{"compound": "amorphous In-Ga-O with In:Ga = 1:5", "system": "Ga atom (bonded to 4 O; 3.47 Å from the defect) at interstitial H (charge +1; as a hydroxyl; nearest metals Ga at 2.5 Å, Ga at 2.6 Å, In at 2.8 Å, Ga at 2.8 Å and In at 2.9 Å)", "method": "r2SCAN meta-GGA", "remark": "not checked against measurements; a learned potential made the glass; without the cell's charged background, about 0.2 eV higher per unit of positive charge; with the core hole its sign may differ", "ΔEB(Ga 1s, initial state) with respect to the pristine-film Ga average [eV]": -0.15, "ΔEB(Ga 1s, initial state) with respect to the same site in the defect-free cell [eV]": 0.07}